DFT-LDA run on ZnCl2 (space group R-3m) finished: mean electronic relative permittivity = 3.691, long-wavelength refractive index (mean over directions) = 1.921, birefringence (extraordinary less ordinary index) = -0.209 [measured: ZnCl2 (phase not stated): refractive index 1.681 (at 589 nm)]
GGA-PBEsol run on trigonal Sr2GeTe3 (space group No. 164) finished: volume = 33 Å³/atom
DFT-LDA run on orthorhombic Al3PAsSb (space group No. 44) finished: volume = 23 Å³/atom
PBE+D3(BJ) run on trigonal Ga4TeSe3 (space group No. 156), -1.5% uniaxial strain along [1-100] finished: volume = 26 Å³/atom
GGA-PBE run on orthorhombic YAl2InN4 (space group No. 25) (remark: doubtful) finished: electron effective mass = 0.16 m_e
MACE-MPA-0 (machine-learned potential) run on monoclinic ScGa2AlO6 (space group No. 8) (remark: without LO-TO splitting) finished: highest zone-center phonon = 702 cm-1
r2SCAN meta-GGA run on monoclinic Nb2AsP (space group No. 9), +1.6% biaxial strain in the (001) plane finished: lattice constant a = 9.763 Å, lattice constant b = 9.763 Å, lattice constant c = 6.209 Å, density = 7.119 g/cm³, mean distance to the nearest neighbour = 2.570 Å, shortest distance from Nb to its first shell of neighbours = 2.549 Å
PET-OMat-S (machine-learned potential) run on tetragonal Na3Hg (space group No. 139) finished: volume = 30 Å³/atom